Calculated properties

compound, space group, system, functional, result
orthorhombic Sc1 Zn3 Zr1 (0 1 0), Cmcm, 12.7 Å film, PET-OMat-S (machine-learned potential), surface formation energy 1.0 J/m^2
monoclinic C1 Si4, C2/m, "neutral C vacancy, 30-atom cell", SCAN+rVV10, N(E) within ~0.4 eV of EF 0.149 states/eV per atom
rhombohedral Hg3 Mg1 S3 Se1 (11-20), R3m, 6.3 Å film, HSE06, calculated band gap Eg 2.0 eV
kyanite (Al2SiO5), -, "substitutional Fe impurity at the Si site (site 2 of 2), 1 in 4", PBEsol+SOC, total magnetization of the cell 3.998 μB; maximum local spin moment 3.064 μB; maximum absolute local orbital moment 0.005 μB